Simulation summary

According to r2SCAN+rVV10, the BaF2 (111) [Fm-3m]/single-layer MoS2 interface (remark: this method missed its lab check) has a total (electronic + ionic) dielectric constant of the film's bulk phase along the interface normal of 7.33 and an optical dielectric constant of the film's bulk crystal along the film normal of 2.30.